Computed values

## Ge3Si3N8 [Pm], Se substituting for N (site 6 of 8), 1 in 16
DFT-PBE results
remark: doubtful
substitution energy: 4.35 eV

## TaWN2 [P3m1], (11-20) surface, 7.7 Å film
DFT-PBE results
average nearest-neighbour interatomic distance: 1.990 Å
extent of the slab's atomic coordinates along the surface normal: 6.711 Å
smallest interatomic separation: 1.919 Å

## AlScLuYO6 [R3, rhombohedral]
DFT-PBEsol results
calculated E_gap: 4.37 eV

## K [Im-3m, cubic], (111) facet, film thickness 12.2 Å
PBE+D2 results
remark: doubtful: it includes the strain energy of another functional's geometry
specific surface energy: 0.15 J/m^2
experimental value: K (Im-3m): mean surface energy = 0.12 J/m²

## AgCo [R-3m, rhombohedral], (11-20) facet, film thickness 9.3 Å
DFT-PBEsol results
average nearest-neighbour interatomic distance: 2.487 Å
extent of the slab's atomic coordinates along the surface normal: 8.304 Å
smallest interatomic separation: 2.263 Å

## MgTe, film with its surfaces parallel to the (10-10) planes, t ≈ 7 Å, outermost Te atoms replaced with S
DFT-HSE06 results
calculated E_gap: 2.20 eV

## SnMgN2 [R3m, rhombohedral], (11-20) facet, film thickness 6.8 Å
PBE+D3(BJ) results
EA: 4.64 eV

## edgarbaileyite (Hg6Si2O7), Zn_Hg defect (site 2 of 2), substituted fraction x = 1/12
DFT-PBEsol results
a-axis length: 11.74 Å
lattice parameter c: 6.022 Å
mean dopant–nearest-neighbour distance: 1.926 Å
relative variation of the volume per atom: -0.491 %